monoclinic InGaZnO4 (indium gallium zinc oxide) (P2/m), vacancy-Sn pair (V_Ga–Sn_Ga), Ga and Zn ordered in rows, charge -1, spin 1/2, about C1 symmetry, nucleus: Zn with 4 O at 1.91 to 1.98 Å, 2.3 Å from the atom with the most spin / DFT-HSE06 (remark: this charge is never the stable one; the isotropic part lacks core polarization) / isotropic ⁶⁷Zn hyperfine coupling a: -25.5 MHz / axial ⁶⁷Zn hyperfine coupling b (A∥ = a + 2b): 3.12 MHz